First-principles data

Formula	Space group	Case	Functional	Remark	Result
orthorhombic Ca₂MgSb₂	Cmc2₁, orthorhombic	holes in the valence band	HSE06 + spin-orbit coupling	-	thermopower S with 1e+18 carriers/cm³ at 600 K 460 μV/K; thermopower S with 1e+19 carriers/cm³ at 600 K 269 μV/K; thermopower S with 1e+20 carriers/cm³ at 600 K 119 μV/K
orthorhombic Al₄CO₄ (aluminum tetraoxycarbide)	Cmc2₁, orthorhombic	holes in the valence band	r²SCAN + spin-orbit coupling	The holes are so heavy that they may hop rather than move in bands, which the calculation assumes	thermopower S with 1e+18 carriers/cm³ at 600 K 856 μV/K; thermopower S with 1e+19 carriers/cm³ at 600 K 658 μV/K; thermopower S with 1e+20 carriers/cm³ at 600 K 460 μV/K; thermopower S with 1e+21 carriers/cm³ at 600 K 260 μV/K
orthorhombic CaSn₄Se₅	Immm, orthorhombic	electrons as charge carriers	HSE06 + spin-orbit coupling	-	thermopower S with 1e+18 carriers/cm³ at 600 K -55 μV/K; thermopower S with 1e+19 carriers/cm³ at 600 K -288 μV/K; thermopower S with 1e+20 carriers/cm³ at 600 K -149 μV/K; thermopower S with 1e+21 carriers/cm³ at 600 K -59 μV/K
B2 calcia	-	holes in the valence band	r²SCAN + spin-orbit coupling	-	thermopower S with 1e+18 carriers/cm³ at 600 K 701 μV/K; thermopower S with 1e+19 carriers/cm³ at 600 K 503 μV/K; thermopower S with 1e+20 carriers/cm³ at 600 K 308 μV/K; thermopower S with 1e+21 carriers/cm³ at 600 K 140 μV/K